{"compound": "Ga–O bond cleavage in GaF2(H2O)-OGa(OH)2(H2O) (a cluster model of Ga2O3) by H3PO4 in aqueous solution", "system": "with 3 extra explicit water molecules and 1 M etchant, route where the new group first attaches to the metal", "method": "ωB97M-V/C-PCM//B3LYP-D4", "remark": "this method missed its lab check; includes the metal's uptake of water; the metal may hold too few waters; forms with a further bridge, which can be much lower, were left out", "ΔG of the product complex vs. separated reactants (25 °C) [kJ/mol]": -15.0}
{"compound": "the aqueous cleavage of the Si-Si bond of SiH(OH)2-SiH3 (a cluster model of silicon) by HF2⁻", "system": "3 further explicit waters, etchant at 1 mol/L, associative path", "method": "PBE0-D3(BJ)/SMD//B3LYP-D4", "remark": "this method missed its lab check", "ΔG of the product complex vs. separated reactants (25 °C) [kJ/mol]": -93.7}
{"compound": "aqueous Si(OH)2O(SiH2O)2 + H3PO4 ring-opening reaction (Si–O scission at Si(OH)2-O, cluster model of strained SiO2)", "system": "3 additional explicit water molecules, 1 M etchant, associative mechanism", "method": "ωB97M-V/C-PCM//B3LYP-D4", "remark": "this method missed its lab check", "ΔG of the product complex vs. separated reactants (25 °C) [kJ/mol]": 5.0}
{"compound": "the aqueous cleavage of the Si-O bond of Si(OH)3-OB(OH)2 (a cluster model of borosilicate glass) by HF2⁻", "system": "3 further explicit waters, etchant at 1 mol/L, associative path", "method": "LC-ωPBE-D3(BJ)/SMD//B3LYP-D4", "remark": "this method missed its lab check", "ΔG of the product complex vs. separated reactants (25 °C) [kJ/mol]": -4.1}
{"compound": "aqueous cleavage of the Si-N bond of Si(NH2)2-NH in the ring Si(NH2)2NH(SiH2NH)2 (a cluster model of silicon nitride) by F⁻", "system": "3 additional explicit water molecules, 1 M etchant, associative mechanism", "method": "LC-ωPBE-D3(BJ)/SMD//B3LYP-D4", "remark": "this method missed its lab check", "ΔG of the product complex vs. separated reactants (25 °C) [kJ/mol]": 8.8}
{"compound": "aqueous cleavage of the Si-Si bond of Si(SiH3)(CH3)(OH)-SiH3 (a cluster model of silicon with carbon) by OH⁻", "system": "3 additional explicit water molecules, 1 M etchant, associative mechanism", "method": "LC-ωPBE-D3(BJ)/SMD//B3LYP-D4", "remark": "this method missed its lab check", "ΔG of the product complex vs. separated reactants (25 °C) [kJ/mol]": -87.0}
{"compound": "reaction in water in which HF, acting with H3PO4, cleaves the Si–O bond of a Si(OSiH3)3-OH cluster used to model SiO2", "system": "with 3 extra water molecules treated explicitly, 1 mol L⁻¹ preassembled etchant, via an associative pathway", "method": "PBE0-D3(BJ)/SMD//B3LYP-D4", "remark": "this method missed its lab check", "ΔG of the product complex vs. separated reactants (25 °C) [kJ/mol]": 25.1}
{"compound": "the aqueous cleavage of the Y-O bond of YCl2(H2O)-OY(OH)2(H2O) (a cluster model of Y2O3) by HF", "system": "3 further explicit waters, etchant at 1 mol/L, a path on which the metal first binds the new group", "method": "r²SCAN-D4/SMD//B3LYP-D4", "remark": "this method missed its lab check; includes the metal's uptake of water; the metal may hold too few waters; forms with a further bridge, which can be much lower, were left out", "ΔG of the product complex vs. separated reactants (25 °C) [kJ/mol]": -95.9}
{"compound": "Si–N bond cleavage in the silicon oxynitride cluster model Si(OSiH3)3-NHSiH3 by HF2⁻ in aqueous solution", "system": "3 additional explicit water molecules, 1 M etchant, associative mechanism", "method": "LC-ωPBE-D3(BJ)/SMD//B3LYP-D4", "remark": "this method missed its lab check", "ΔG of the product complex vs. separated reactants (25 °C) [kJ/mol]": -9.1}
{"compound": "attack of HF(aq) that breaks the Si–N bond of Si(OH)3-N(SiH3)2 (a cluster representing silicon nitride)", "system": "3 additional explicit water molecules, 1 M etchant, associative mechanism", "method": "r²SCAN-D4/SMD//B3LYP-D4", "remark": "this method missed its lab check", "ΔG of the product complex vs. separated reactants (25 °C) [kJ/mol]": -30.8}
{"compound": "the aqueous cleavage of the Si-O bond of Si(OH)2F-OSiH3 (a cluster model of SiO2) by water (helped by NH4⁺)", "system": "3 further explicit waters, etchant at 1 mol/L, associative path", "method": "r²SCAN-D4/SMD//B3LYP-D4", "remark": "this method missed its lab check", "ΔG of the product complex vs. separated reactants (25 °C) [kJ/mol]": 25.1}
{"compound": "cleavage of the Si–Sn bond by aqueous OH⁻ in the Si(OH)3-SnH3 cluster model of SiGeSn", "system": "3 additional explicit water molecules, 1 M etchant, associative mechanism", "method": "ωB97M-V/C-PCM//B3LYP-D4", "remark": "this method missed its lab check", "ΔG of the product complex vs. separated reactants (25 °C) [kJ/mol]": -95.3}
{"compound": "In–P bond cleavage in InCl2(H2O)-PH2 (a cluster model of InP) by H3PO4 in aqueous solution", "system": "with 3 extra explicit water molecules and 1 M etchant, route where the new group first attaches to the metal", "method": "ωB97M-V/SMD//B3LYP-D4", "remark": "this method missed its lab check; includes the metal's uptake of water; the metal may hold too few waters", "ΔG of the product complex vs. separated reactants (25 °C) [kJ/mol]": -10.0}
{"compound": "oxidation of the Ge–Ge bond in the germanium cluster model GeF3–GeH3 by peracetic acid in aqueous solution", "system": "1 M etchant, +3 explicit H2O, multi-step oxidation", "method": "r²SCAN-D4/SMD//B3LYP-D4", "remark": "this method missed its lab check", "ΔG of the product complex vs. separated reactants (25 °C) [kJ/mol]": -377.4}
{"compound": "aqueous-phase reaction of HF2⁻ with SiH2(OH)-SiH2SiH3 (Si cluster model) that breaks the Si-Si bond", "system": "3 additional explicit water molecules, 1 M etchant, associative mechanism", "method": "PBE0-D3(BJ)/SMD//B3LYP-D4", "remark": "this method missed its lab check", "ΔG of the product complex vs. separated reactants (25 °C) [kJ/mol]": -74.7}
{"compound": "F⁻ attack on a Ge(SiH3)(OH)2-SiH3 cluster representing SiGe with Ge–Si bond rupture in aqueous medium", "system": "1 further explicit water, etchant at 1 mol/L, associative path", "method": "DLPNO-CCSD(T)/CBS//B3LYP-D4 plus ωB97M-V/SMD solvation", "remark": "this method missed its lab check; with so few waters the separated reactants lie too high, so the etchant seems too reactive", "ΔG of the product complex vs. separated reactants (25 °C) [kJ/mol]": -8.5}
{"compound": "cleavage of the Si–O bond by aqueous HF2⁻ in the Si(OSiH3)(OH)2-OH cluster model of SiO2", "system": "3 additional explicit water molecules, 1 M etchant, associative mechanism", "method": "r²SCAN-D4/SMD//B3LYP-D4", "remark": "this method missed its lab check", "ΔG of the product complex vs. separated reactants (25 °C) [kJ/mol]": -8.8}
{"compound": "the aqueous cleavage of the Si-Si bond of Si(OH)F2-SiH3 (a cluster model of silicon) by HF", "system": "3 further explicit waters, etchant at 1 mol/L, associative path", "method": "ωB97M-V/C-PCM//B3LYP-D4", "remark": "this method missed its lab check", "ΔG of the product complex vs. separated reactants (25 °C) [kJ/mol]": -79.7}
{"compound": "Ge-Si bond oxidation by CH3CO3H(aq) (SiGe under native oxide, cluster model Ge(OSiH3)2(SiH3)-SiH3)", "system": "1 M etchant, +3 explicit H2O, multi-step oxidation", "method": "ωB97M-V/SMD//B3LYP-D4", "remark": "this method missed its lab check", "ΔG of the product complex vs. separated reactants (25 °C) [kJ/mol]": -443.2}
{"compound": "cleavage of the Si–O bond by aqueous NH2O⁻ in the SiF3-OSi(OH)3 cluster model of SiO2", "system": "3 additional explicit water molecules, 1 M etchant, associative mechanism", "method": "ωB97M-V/SMD//B3LYP-D4", "remark": "this method missed its lab check", "ΔG of the product complex vs. separated reactants (25 °C) [kJ/mol]": -83.0}
{"compound": "the aqueous cleavage of the Si-O bond of Si(OH)3-OAl(OH)3⁻ (a cluster model of a silicate of Al) by HF2⁻", "system": "3 further explicit waters, etchant at 1 mol/L, associative path", "method": "ωB97M-V/SMD//B3LYP-D4", "remark": "this method missed its lab check; continuum solvation is poor at so high a charge; includes the metal's uptake of water; the metal may hold too few waters; forms with a further bridge, which can be much lower, were left out", "ΔG of the product complex vs. separated reactants (25 °C) [kJ/mol]": 18.7}
{"compound": "aqueous Si–O scission in a Si(OH)2F-OSi(OH)3 cluster used to model SiO2 (H2O as the attacking species, H2PO4⁻ as the assisting anion)", "system": "3 additional explicit water molecules, 1 M etchant, associative mechanism", "method": "ωB97M-V/C-PCM//B3LYP-D4", "remark": "this method missed its lab check", "ΔG of the product complex vs. separated reactants (25 °C) [kJ/mol]": -9.9}
{"compound": "aqueous cleavage of the Si-O bond of Si(OPO(OH)2)(OSiH3)2-OSiH3 (a cluster model of SiO2) by HF", "system": "3 additional explicit water molecules, 1 M etchant, associative mechanism", "method": "r²SCAN-D4/SMD//B3LYP-D4", "remark": "this method missed its lab check", "ΔG of the product complex vs. separated reactants (25 °C) [kJ/mol]": -20.7}
{"compound": "aqueous cleavage of the Si-B bond of Si(OH)3-BH3⁻ (a cluster model of boron-doped silicon) by water", "system": "extra explicit H2O: 3, medium: pure water, mechanism: direct with no adduct", "method": "ωB97M-V/C-PCM//B3LYP-D4", "remark": "this method missed its lab check", "ΔG of the product complex vs. separated reactants (25 °C) [kJ/mol]": -93.2}
{"compound": "cleavage of the Si–Sn bond by aqueous OH⁻ in the SiH2(OH)-SnH3 cluster model of SiGeSn", "system": "3 additional explicit water molecules, 1 M etchant, associative mechanism", "method": "r²SCAN-D4/SMD//B3LYP-D4", "remark": "this method missed its lab check", "ΔG of the product complex vs. separated reactants (25 °C) [kJ/mol]": -84.5}
{"compound": "In–P bond cleavage in InCl2(H2O)-PH2 (a cluster model of InP) by HF in aqueous solution", "system": "with 3 extra explicit water molecules and 1 M etchant, route where the new group first attaches to the metal", "method": "r²SCAN-D4/SMD//B3LYP-D4", "remark": "this method missed its lab check; includes the metal's uptake of water; the metal may hold too few waters", "ΔG of the product complex vs. separated reactants (25 °C) [kJ/mol]": 6.4}
{"compound": "aqueous cleavage of the Si-N bond of Si(OPO(OH)2)(OH)2-NHSiH3 (a cluster model of nitride in phosphoric acid) by HF2⁻", "system": "3 additional explicit water molecules, 1 M etchant, associative mechanism", "method": "PBE0-D3(BJ)/SMD//B3LYP-D4", "remark": "this method missed its lab check", "ΔG of the product complex vs. separated reactants (25 °C) [kJ/mol]": -79.7}
{"compound": "cleavage of the Si–Ge bond by aqueous HF2⁻ in the SiF3-GeH3 cluster model of SiGe", "system": "3 additional explicit water molecules, 1 M etchant, associative mechanism", "method": "r²SCAN-D4/SMD//B3LYP-D4", "remark": "this method missed its lab check; a structure keeps a stray imaginary mode", "ΔG of the product complex vs. separated reactants (25 °C) [kJ/mol]": -143.4}
{"compound": "aqueous-phase Si–N bond cleavage by H2O in the silicon nitride model cluster Si(NH2)3-NHSi(NH2)3", "system": "model with 3 extra explicit waters, reacting associatively in pure water", "method": "LC-ωPBE-D3(BJ)/SMD//B3LYP-D4", "remark": "this method missed its lab check", "ΔG of the product complex vs. separated reactants (25 °C) [kJ/mol]": -53.2}
{"compound": "Si–N bond-breaking reaction between OH⁻ and a cluster mimicking silicon nitride (Si(NH2)2(OH)-NH2) under aqueous conditions", "system": "3 additional explicit water molecules, 1 M etchant, associative mechanism", "method": "PBE0-D3(BJ)/SMD//B3LYP-D4", "remark": "this method missed its lab check", "ΔG of the product complex vs. separated reactants (25 °C) [kJ/mol]": -44.5}
{"compound": "the aqueous cleavage of the Si-N bond of Si(NH2)2F-N(SiH3)2 (a cluster model of silicon nitride) by water (helped by H3PO4)", "system": "3 further explicit waters, etchant at 1 mol/L, associative path", "method": "r²SCAN-D4/SMD//B3LYP-D4", "remark": "this method missed its lab check", "ΔG of the product complex vs. separated reactants (25 °C) [kJ/mol]": -90.4}
{"compound": "bond-cleaving attack of Cl⁻ in water on the Ti–N bond of Ti(OH)3-NHTi(OH)3 (a model cluster for an oxidized Ti nitride surface)", "system": "with 3 extra explicit water molecules and 1 M etchant, route where the new group first attaches to the metal", "method": "r²SCAN-D4/SMD//B3LYP-D4", "remark": "this method missed its lab check; includes the metal's uptake of water; the metal may hold too few waters; forms with a further bridge, which can be much lower, were left out", "ΔG of the product complex vs. separated reactants (25 °C) [kJ/mol]": -76.7}